According to DFT (r2SCAN), an O atom (bonded to 1 In, 1 Ga and 1 Zn; 3.03 Å from the defect) at an O vacancy holding one H (charge +1; as H on metal; the missing O was bonded to 2 In and 2 Zn; nearest metals Zn at 1.8 Å, Zn at 1.8 Å, In at 2.6 Å, In at 2.7 Å and Ga at 2.8 Å) in amorphous InGaZnO4 (cooled at 270 K/ps) (remark: such values missed their lab check; a learned potential made the glass) has a ¹⁷O quadrupolar coupling constant C_Q of 5.39 MHz and an electric field gradient asymmetry parameter of 0.42.